## monoclinic CaLaAgHgO4 (P2/c, #13)
DFT-r2SCAN results
formation enthalpy: -2.14 eV per atom

## orthorhombic Pd6Sn5Sb (Pmn21, #31)
DFT-r2SCAN results
formation enthalpy: -0.49 eV per atom

## monoclinic PbCd2HfO6 (P21/c, #14)
DFT-r2SCAN results
formation enthalpy: -1.92 eV per atom

## cubic Y2Ni2O7 (Fd-3m, #227)
B3LYP results
formation enthalpy: -2.24 eV per atom

## rhombohedral RbHfAsS (R3m, #160)
DFT-r2SCAN results
formation enthalpy: -1.32 eV per atom

## Ru2NbGe (I4/mmm)
DFT-r2SCAN results
formation enthalpy: -0.37 eV per atom

## rhombohedral CuAuO2 (R-3m, #166)
DFT-r2SCAN results
formation enthalpy: -0.49 eV per atom

## monoclinic Mg2PtO4 (Cm, #8)
DFT-r2SCAN results
formation enthalpy: -1.99 eV per atom

## orthorhombic Al2GeO5 (Pnnm, #58)
DFT-HSE06 results
formation enthalpy: -2.62 eV per atom

## triclinic CuHgZn2InS5 (P1, #1)
DFT-r2SCAN results
formation enthalpy: -0.68 eV per atom

## trigonal Ca5Ni2O9 (P321, #150)
r²SCAN+U+rVV10 results
formation enthalpy: -2.39 eV per atom

## orthorhombic Mo3ZnSi5 (Fdd2, #43)
DFT-r2SCAN results
formation enthalpy: -0.33 eV per atom

## tetragonal CaCu2(BO3)2 (I-42m, #121)
DFT-r2SCAN results
formation enthalpy: -2.09 eV per atom

## monoclinic Li2TeS3 (P21/c, #14)
DFT-r2SCAN results
formation enthalpy: -0.80 eV per atom

## ZrTa2C3 (Fddd)
DFT-r2SCAN results
formation enthalpy: -0.83 eV per atom

## hexagonal BaPd3Al2 (P6/mmm, #191)
DFT-r2SCAN results
formation enthalpy: -0.80 eV per atom